First-principles data

β-Si₃N₄ (0001) facet functionalized with NH₂ at 6.0/nm² and NH at 6.0/nm², Sb atom (in C4H12N2Sb; bonded to 2 N, and to N of the surface) of the adsorbed product of the step N-H* + Sb(NMe2)3 → N-Sb(NMe2)2* + HNMe2, coverage 0.67 per nm² / r²SCAN+rVV10 (remark: the product may have lower forms) / smallest bonded Sb–N distance 2.03 Å / max. Sb-N bond distance 2.06 Å / d(Sb–N_surf) 2.02 Å / Δz above the uppermost heavy atom of the adsorbate-free surface 1.8 Å